Simulation summary

NZr₂ (No. 164) by r2SCAN meta-GGA => calculated density 6.65 g cm⁻³, cohesive energy 6.73 eV per atom, D(E_F) 0.634 per eV per atom
AuGa₂/BP(001) interface by r2SCAN meta-GGA => interface energy per unit area 0.988 J m-2
film of cubic PbS(100) on cubic UO₃(100) by r2SCAN+rVV10 with HSE06 band edges => E_v(PbS) - E_v(UO₃) 2.01 eV, E_c(PbS) - E_c(UO₃) 0.116 eV
N₂SrTa (No. 166) by r2SCAN meta-GGA (remark: the crystal is unstable) => exothermicity of the reaction with Mg(s) 3.34 eV per Mg atom
stage-1 rubidium graphite by r2SCAN meta-GGA => V/N 13 A^3/atom
Co₂FeMn₅Ni₄ (No. 123) by r2SCAN meta-GGA => calculated density 7.81 g cm⁻³, ΔE vs. competing phases 60 meV/atom, cohesive energy 4.29 eV per atom, D(E_F) 0.52 per eV per atom
cubic Al(100)/tetragonal Ba₂SnO₄(001) interface, lattice match 2 by r2SCAN+rVV10 (remark: this method failed a lab check: work of separation) => work of separation 0.791 J m-2
2D heterostructure SiH/PtO₂ by r2SCAN+rVV10 (remark: unreliable, as it has next to no gap) => E_bind 10.2 meV/Å^2, interlayer spacing 2.29 Å, potential step due to the interface dipole -0.314 eV
cubic LiF(100)/trigonal MgBr₂(0001) interface by r2SCAN+rVV10 => work of separation 0.194 J m-2, minimum atom–atom distance between film and substrate 3.25 Å, interface dipole potential step ΔV -0.0279 eV
TiSi₂(001) [Fddd]/tetragonal SnO₂(100) interface, lattice match 3 by r2SCAN+rVV10 (remark: this method failed a lab check: work of separation) => work of separation 2.64 J m-2
CaSnO₃/PbTiO₃ heterojunction, strained to La₀.₅Y₀.₅ScO₃ (001) by a dielectric-dependent hybrid + spin-orbit coupling => E_v(CaSnO₃) - E_v(PbTiO₃) -1.89 eV, calculated E_g(CaSnO₃) 4.79 eV, calculated E_g(PbTiO₃) 2.36 eV
InSe(0001) [P6₃/mmc]/tetragonal GdVO₄(100) interface by r2SCAN+rVV10 => work of separation 0.289 J m-2, minimum atom–atom distance between film and substrate 3.05 Å, interface dipole potential step ΔV -0.111 eV
orthorhombic Pt₂Ge₃(100)/tetragonal NbO₂(100) interface by r2SCAN+rVV10 with HSE06 band edges (remark: this method failed a lab check: a barrier's change between two metals on one substrate) => electron injection barrier 0.450 eV, hole injection barrier 1.07 eV
BBaF₄H₄O₄RbZn (No. 82) by r2SCAN meta-GGA => ΔH_f -2.3 eV per atom
Fm-3m Al(100) on I41/a BaWO4(001) by r2SCAN+rVV10 with HSE06 band edges (remark: this method failed a lab check: a barrier's change between two metals on one substrate) => electron injection barrier 0.794 eV, hole injection barrier 5.42 eV
P63/mmc Na3P(10-10) on I4/mmm Li2CN2(101) by r2SCAN+rVV10 with HSE06 band edges => E_v(Na₃P) - E_v(Li₂CN₂) 2.12 eV, E_c(Na₃P) - E_c(Li₂CN₂) -1.64 eV
film of tetragonal SnO₂(100) on cubic RuSi(100), lattice match 2 by r2SCAN+rVV10 with HSE06 band edges => E_v(SnO₂) - E_v(RuSi) -3.18 eV, E_c(SnO₂) - E_c(RuSi) -1.02 eV
Fm-3m LaBi(100) on Fm-3m Li3Sb(100) by r2SCAN+rVV10 (remark: this method failed a lab check: work of separation) => work of separation 1.16 J m-2
P6/mmm ThNi2(10-11) on Fm-3m SrO(100) by r2SCAN+rVV10 => minimum atom–atom distance between film and substrate 1.92 Å, interface dipole potential step ΔV 2.41 eV
hexagonal La(0001)/cubic CaF₂(111) interface, lattice match 2 by r2SCAN+rVV10 with HSE06 band edges (remark: this method failed a lab check: a barrier's change between two metals on one substrate) => electron injection barrier 1.92 eV, hole injection barrier 7.58 eV
orthorhombic Ir₂Si(010)/cubic SrO(100) interface by r2SCAN+rVV10 with HSE06 band edges (remark: this method failed a lab check: a barrier's change between two metals on one substrate) => electron injection barrier 2.07 eV, hole injection barrier 2.70 eV
Fm-3m Cu(111) on Fm-3m ThO2(111) by r2SCAN+rVV10 => minimum atom–atom distance between film and substrate 2.14 Å, interface dipole potential step ΔV 1.53 eV
CdGeIn₃N₅ (No. 4) by derived from HSE06 and from an estimate of the branch point (r2SCAN) => shifted BPE referenced to the bottom of the conduction band 0.65 eV
film of cubic BaF₂(111) on cubic GaSb(111)A, lattice match 2 by r2SCAN+rVV10 with HSE06 band edges => E_v(BaF₂) - E_v(GaSb) -6.07 eV, E_c(BaF₂) - E_c(GaSb) 2.15 eV
hexagonal MoN(10-10)/hexagonal Zr₅Al₃C(10-10) interface by r2SCAN+rVV10 => work of separation 3.81 J m-2, minimum atom–atom distance between film and substrate 1.82 Å, contact potential difference Φ(MoN) − Φ(Zr₅Al₃C) 0.105 eV
F-43m ZnS(110) on P-4m2 CdZnTe2(100) [zincblende (110)] by r2SCAN+rVV10 => work of separation 0.206 J m-2, minimum atom–atom distance between film and substrate 2.72 Å, interface dipole potential step ΔV 0.206 eV
trigonal MgO₂H₂(0001)/rhombohedral Ca₂Pt₃O₈(0001) interface by r2SCAN+rVV10 => work of separation 1.16 J m-2, minimum atom–atom distance between film and substrate 1.80 Å, interface dipole potential step ΔV -0.613 eV
film of cubic SrSe(100) on orthorhombic Te₂SO₇(010) by r2SCAN+rVV10 with HSE06 band edges => E_v(SrSe) - E_v(Te₂SO₇) 4.12 eV, E_c(SrSe) - E_c(Te₂SO₇) 2.23 eV
Ta2Mn (I4/mcm) by r2SCAN meta-GGA => K_0 189 GPa
P42/mnm SnO2(100) on Amm2 KNbO3(010) by r2SCAN+rVV10 => work of separation 1.44 J m-2, minimum atom–atom distance between film and substrate 2.01 Å, interface dipole potential step ΔV 1.28 eV
a-Al₀.₅Ga₀.₅O₀.₉₁N₀.₃₉–GaN interface by r2SCAN with hybrid band edges (remark: a learned potential made the glass) => hole barrier height 0.102 eV
Ti3P (Cmcm), (010) surface by DFT (PBEsol) => E_surf 2.2 J m-2